crystal  case  functional  remark  result
monoclinic ZrO2 (P21/c) alloyed with Si and Ce at 3.12% and 3.12% of the metal sites, respectively  stress-free, one quasi-random Zr30SiCeO64 cell  LDA  not checked against measurements  computed E_gap (counting any defect levels) 2.3 eV
sinoite (Si2N2O)  (P(Si)–P(Si)) defect complex, charge -2, C1 symmetry  PBEsol at r2SCAN's lattice  -  length of the shortest P–N bond at the defect center 1.540 Å